The (110) face of AlIrNbLi (space group F4̄3m, #216) (10.8 Å slab) was studied in HSE06, where its calculated band gap equals 0.00 eV.
Within PBEsol, antimony incorporated on the tin sublattice (Sb_Sn) in SnIn₂ZnO₆ (space group R3, #146) (1 out of 7) (remark: doubtful) is found to have a substitution energy of 1.05 eV.
Within PBEsol+SOC, molybdenum incorporated on the silicon sublattice (Mo_Si) in wurtz-stannite Cu₂MgSiS₄ (1 out of 4) is found to have a net spin moment of the cell of 1.998 μB, a largest spin moment on one atom of 1.361 μB and a largest orbital moment on one atom, in size of 0.061 μB.
The (010) face of PdRb₂O₂ (space group Cmc2₁, #36) (11.2 Å slab) was studied in r2SCAN, where its ionization energy equals 1.90 eV.
Oxygen incorporated on the phosphorus sublattice (O_P) in Al₂PBi (space group I4̄2d, #122) (1 out of 8) was studied in MS0 (remark: doubtful: it includes the strain energy of another functional's geometry), where its substitution energy equals -0.77 eV.
Scandium incorporated on the titanium sublattice (Sc_Ti) in AlTi₂C MAX phase (1 out of 16) was studied in MACE-MPA-0 (machine-learned potential), where its substitution energy equals 0.59 eV.
Carbon incorporated on the nitrogen sublattice (C_N) (next to 2 Hf and 4 Ti) in TiHf₃N₄ (space group P4/mmm, #123) (1 out of 16) was studied in LDA (remark: doubtful: it includes the strain energy of another functional's geometry), where its substitution energy equals 2.33 eV.
Zn₃CuSc₃Si₂ (space group P6̄2m, #189) was studied in PET-OMat-S (machine-learned potential), where its bulk modulus equals 94 GPa.
The (100) surface of AgCu9 (space group Cmmm) (3.6 Å film) was studied in r2SCAN, where its calculated band gap equals 0.00 eV.
Within rVV10, a neutral molybdenum-on-selenium antisite defect (Mo_Se) (site 4 of 4) in MoWSe₄ (space group R3m, #160) (24 atoms/cell) is found to have a net spin moment of the cell of 2 μB and a largest spin moment on one atom of 1.536 μB.
Within PBEsol, the (110) face of TlKSe₃ (space group Cmc2₁, #36) (6.0 Å slab) is found to have an electron affinity of 3.10 eV.
A 2D sheet of SiSbSe₃ (space group R3̄, #148) (layer number N = 1) was studied in r²SCAN+D3(BJ)-ATM+SOC, where its calculated band gap equals 1.35 eV.
Within HSEsol, a 2D sheet of InSbO₃ (space group R3̄, #148) (3-layer slab) is found to have a calculated smallest direct gap of 4.212 eV.
The (112̄0) face of GaNiMgSr (space group R3m, #160) (4.2 Å slab) was studied in r2SCAN, where its mean distance to the nearest neighbour equals 2.561 Å, its distance between the film's outermost nuclei equals 2.498 Å and its shortest distance between two atoms equals 2.281 Å.
Cu substituting for Ru in SrRu2P2 (space group I4/mmm) (1 in 10) was studied in PBEsol, where its substitution energy equals 1.54 eV.
A 2D sheet of SnGeS₃ (space group P2₁/c, #14) (layer number N = 1) was studied in r²SCAN+rVV10, where its mean distance to the nearest neighbour equals 2.289 Å, its height between the outermost atoms equals 7.309 Å, its lattice constant a equals 6.797 Å and its lattice constant b equals 10.43 Å.
CaTi2O4 (space group Cmcm) was studied in r²SCAN+rVV10, where its density of states within about 0.4 eV of the Fermi level equals 0.414 states/eV per atom.
Within r2SCAN, a (100) thin film of RuCr₄ (film thickness ~10 Å, {210}-oriented with respect to the parent cubic axes, Ta in place of the outermost Cr) (remark: doubtful) is found to have a net moment of 0.28 μB/atom.
Within LDA, the (101̄1) face of In₄NiPt₂ (space group R3̄m, #166) (3.6 Å slab) is found to have a calculated band gap of 0.00 eV.
Within SevenNet-l3i5 (machine-learned potential), the (100) surface of Au2Cu8Si (space group C2/m) (6.3 Å film) is found to have a surface energy of 1.24 J/m2.
Magnesium incorporated on the aluminum sublattice (Mg_Al) (site 3 of 3) in Al₃Ga₂In₂As₇ (space group Cm, #8) (1 out of 9) was studied in TM (remark: doubtful: it includes the strain energy of another functional's geometry), where its substitution energy equals 0.47 eV.
Within PBEsol, the (010) face of Al₆Co₅Ir (space group Cmmm, #65) (12.1 Å slab) is found to have a density of states within about 0.2 eV of the Fermi level of 0.504 states/eV per atom.
Nb2Mo2WAl (space group Cm) was studied in PET-OMat-S (machine-learned potential), where its transverse speed of sound in a polycrystal equals 2.521 km/s and its elastic Debye temperature equals 330.7 K.
Within r2SCAN, Sb substituting for Se in CuAl2Se4 (space group P-42m) (1 in 16) is found to have a density of states within about 0.4 eV of the Fermi level of 0.470 states/eV per atom.